Simulation summary

GGA-PBE run on MgZnGe2O6 (space group R3), -0.8% uniaxial strain along [11-20] finished: calculated band-gap energy = 3.00 eV
PBE+D3(BJ) run on 1T-hafnium diselenide, -1.5% biaxial strain in the (0001) plane finished: strain energy per atom = 5.623 meV atom⁻¹, direction-averaged in-plane stress σip (positive for tension) = -2.256 GPa
GGA-PBE run on GeSi3 (space group P3m1), -2.4% biaxial strain in the (0001) plane finished: harmonic average of the effective mass of holes over crystal directions = 0.213 mₑ, strain energy per atom = 16.52 meV atom⁻¹, direction-averaged in-plane stress σip (positive for tension) = -5.415 GPa
GGA-PBE run on CuAu-I-type Ga2SbAs, -0.8% biaxial strain in the (110) plane finished: minimum optical phonon frequency ω_min at the Γ point (imaginary modes negative) = 59.31 cm^-1